{"formula": "Ag₅MgCa₄", "sg": "P4/mmm, No. 123", "case": "hafnium at the calcium position (Hf_Ca) (8-fold site), 1 in every 16 substituted", "xc": "PBEsol", "substitutional energy [eV]": 0.9}
{"formula": "AlLu₂LaO₆(110) surface", "sg": "Pmn2₁, No. 31", "case": "slab thickness = 9.3 Å", "xc": "r2SCAN+D3(BJ)", "E_vac − E_CBM [eV]": 1.4}
{"formula": "AlRh₂Mg₂(100) surface", "sg": "P4/mbm, No. 127", "case": "slab thickness = 9.4 Å", "xc": "HSE06", "remark": "doubtful: it includes the strain energy of another functional's geometry", "surface energy [J m⁻²]": 1.9}
{"formula": "Zn₆MgSe₅Te₂", "sg": "R3m, No. 160", "case": "antimony at the zinc position (Sb_Zn) (site 2 of 6), 1 in every 18 substituted", "xc": "HSE06", "substitutional energy [eV]": 2.9}
{"formula": "SnGe12Si3", "sg": "Pm", "case": "Al substituting for Ge (site 12 of 12), 1 in 24", "xc": "PBEsol", "substitutional energy [eV]": 0.4}
{"formula": "clinopyroxene manganese metagermanate(001) surface", "case": "slab thickness = 10.3 Å", "xc": "MACE-MPA-0 (machine-learned potential)", "remark": "not the ground state", "surface energy [J m⁻²]": 0.9}
{"formula": "Co3GaAl2", "sg": "P4/mmm", "xc": "PBEsol", "elastic stiffness c33 [GPa]": 296.1, "elastic stiffness c44 [GPa]": 143.6, "polycrystalline Poisson's ratio ν (Hill average)": 0.266, "polycrystalline longitudinal sound velocity [km/s]": 6.822, "speed of sound (shear waves, polycrystal) [km/s]": 3.852, "elastic-constant Debye temperature TD [K]": 568.2}
{"formula": "AuZn5", "sg": "P-62m", "case": "(10-10) surface, 12.4 Å film", "xc": "vdW-DF-C09", "remark": "doubtful: it includes the strain energy of another functional's geometry", "surface energy [J m⁻²]": 1.8}
{"formula": "CdHgS2", "sg": "Pmc21", "case": "(010) surface, 14.3 Å film", "xc": "vdW-DF3-opt2", "calculated min. direct gap [eV]": 0.644}
{"formula": "ordered In₀.₆Al₀.₄N", "sg": "R-3m, No. 166", "case": "neutral nitrogen vacancy (V_N) (site 3 of 3), relative to the pure elements, supercell of 40 atoms", "xc": "r2SCAN+D3(BJ)-ATM", "ΔEf [eV]": 3.3}
{"formula": "HgRbF₂Br(010) surface", "sg": "P2₁/m, No. 11", "case": "slab thickness = 9.7 Å", "xc": "r²SCAN", "surface energy [J m⁻²]": 0.2}
{"formula": "Mo5Pt4", "sg": "I4/mmm", "case": "(110) surface, 5.9 Å film", "xc": "optPBE-vdW", "remark": "doubtful: it includes the strain energy of another functional's geometry", "surface energy [J m⁻²]": 2.2}
{"formula": "Ca3Ag6Sn5Si", "sg": "Fmm2", "xc": "PBEsol", "enthalpy of formation [eV/atom]": -0.3}
{"formula": "TiFe₃Bi₃PbO₁₂", "sg": "P1, No. 1", "case": "neutral oxygen vacancy (V_O) (site 11 of 12), 40-atom supercell", "xc": "HSE06", "remark": "not the ground state", "calculated largest spacing between adjacent energy levels near the Fermi level [eV]": 1.894, "calculated electronic gap between occupied and empty levels [eV]": 1.894, "total magnetic moment per cell [Bohr magnetons]": 28, "largest single-site spin moment (m_max) [Bohr magnetons]": 4.002}
{"formula": "Ag₈Au₃(100) surface", "sg": "C2/m, No. 12", "case": "slab thickness = 4.4 Å", "xc": "r²SCAN", "average distance from each atom to its closest neighbor [Å]": 2.803, "geometric slab thickness excluding atomic radii [Å]": 3.500, "minimum interatomic distance [Å]": 2.761}
{"formula": "Pd₂La₂PAsO₂", "sg": "P4mm, No. 99", "case": "neutral arsenic on the phosphorus site (As_P), 32-atom supercell", "xc": "r²SCAN", "average DOS within approximately ±0.4 eV of the Fermi level [states/eV per atom]": 0.381}
{"formula": "Pd5Sn", "sg": "Cmmm", "xc": "r²SCAN", "average DOS within approximately ±0.4 eV of the Fermi level [states/eV per atom]": 0.677}
{"formula": "GeS₂ (germanium(IV) sulfide)", "sg": "I-42d, No. 122", "xc": "r²SCAN", "lattice constant a [Å]": 5.654, "lattice parameter c [Å]": 9.036, "measured": "a = 5.48, c = 9.14 Å (II)"}
{"formula": "Ga₈TeSe₅S₂", "sg": "P1, No. 1", "case": "bromine at the sulfur position (Br_S) (site 1 of 2), 1 in every 4 substituted", "xc": "HSE06+D3(BJ)", "calculated largest spacing between adjacent energy levels near the Fermi level [eV]": 0.666, "calculated electronic gap between occupied and empty levels [eV]": 0.000}
{"formula": "ordered Mg₁.₅Zn₀.₅In(110) surface", "sg": "P4/mmm, No. 123", "case": "slab thickness = 6.7 Å", "xc": "WC", "calculated band gap [eV]": 0.0}
{"formula": "ZrS₃ (zirconium trisulphide)", "sg": "P2₁/m, No. 11", "case": "sheet, 2 monolayers", "xc": "HISS", "E_vac − E_CBM [eV]": 4.6}
{"formula": "SnGa₅Ti₄", "sg": "P4/m, No. 83", "xc": "PBEsol", "enthalpy of formation [eV/atom]": -0.5}
{"formula": "Mg2Cd2Zn3O7", "sg": "R3m", "case": "neutral Mg vacancy (site 1 of 2), 42-atom cell, from the pure elements", "xc": "PET-OMat-S (machine-learned potential)", "ΔEf [eV]": 7.7}
{"formula": "SnNi₆Hf", "sg": "P4/mmm, No. 123", "case": "neutral tin on the hafnium site (Sn_Hf), 32-atom supercell", "xc": "HSE06", "average DOS within approximately ±0.4 eV of the Fermi level [states/eV per atom]": 0.264}
{"formula": "Mo₂W₂Nb₃(10-11) surface", "sg": "R-3m, No. 166", "case": "slab thickness = 3.8 Å", "xc": "HISS", "calculated band gap [eV]": 0.0}
{"formula": "Zr₃Se₂", "sg": "I4/mmm, No. 139", "case": "carbon at the selenium position (C_Se), 3.85% C-doped", "xc": "PBEsol", "average DOS within approximately ±0.4 eV of the Fermi level [states/eV per atom]": 0.616}
{"formula": "Al₃CuPt₂", "sg": "P-4m2, No. 115", "case": "neutral aluminum vacancy (V_Al) (next to 5 Al, 1 Cu and 4 Pt), relative to the pure elements, supercell of 24 atoms", "xc": "HSE06", "remark": "doubtful: it includes the strain energy of another functional's geometry", "ΔEf [eV]": 2.7}
{"formula": "CdZn2STe2", "sg": "I-4m2", "case": "(100) surface, 4.2 Å film", "xc": "r²SCAN", "E_vac − E_CBM [eV]": 3.3}
{"formula": "Zr4SnPN2", "sg": "P-6m2", "xc": "SevenNet-0 (machine-learned potential)", "lowest zone-center optical phonon frequency (negative if imaginary) [cm⁻¹]": 71.77}
{"formula": "LuSBr", "sg": "Pmmn, No. 59", "case": "neutral bromine on the sulfur site (Br_S), relative to the pure elements, supercell of 24 atoms", "xc": "r2SCAN+rVV10", "ΔEf [eV]": 1.7}
{"formula": "Al₅RhRu₄(101) surface", "sg": "P4/m, No. 83", "case": "slab thickness = 10.8 Å", "xc": "r2SCAN+SOC", "calculated band gap [eV]": 0.0}
{"formula": "PbMgSe₂(100) surface", "sg": "C2/m, No. 12", "case": "slab thickness = 10.1 Å", "xc": "HSE06", "E_vac − E_CBM [eV]": 3.6}